Relaxed structures from a DFT study of the aqueous cleavage of the Si-Si bond of Si(SiH3)(OH)2-SiH3 (a cluster model of silicon) by water (helped by H3PO4); 3 further explicit waters

They can include metastable forms and fragments. Learned potentials proposed many of the starting structures.

An intermediate (19 H, 10 O, 1 P and 3 Si atoms, singlet), relaxed in B3LYP-D4 in a continuum of water:
33
pbc="F F F"
O 1.624 1.534 -0.286
Si 0.694 0.557 -1.316
O 0.329 -0.991 -0.729
Si -0.539 1.54 -3.075
Si 2.519 -0.124 -2.8
O -1.92 -2.048 0.293
O -1.617 -1.638 2.821
P -0.549 -0.549 3.168
O -0.607 -0.46 4.752
O 0.847 -1.184 2.895
O -0.757 0.767 2.503
O 2.613 0.439 2.054
O -0.785 1.167 -0.108
O -3.242 0.201 -0.549
H 2.515 1.726 -0.615
H 0.907 -1.705 -1.034
H 0.065 2.874 -3.357
H -1.999 1.743 -2.863
H -0.368 0.723 -4.31
H 2.135 -1.278 -3.67
H 2.91 0.97 -3.744
H 3.793 -0.536 -2.126
H -1.079 -1.71 -0.119
H -2.006 -2.976 0.026
H -1.754 -1.824 1.825
H -1.407 -0.039 5.113
H 1.576 -0.523 2.581
H 2.219 0.873 1.259
H 2.762 1.156 2.691
H -1.704 0.847 -0.339
H -0.697 1.009 0.877
H -2.983 -0.722 -0.329
H -3.495 0.181 -1.485
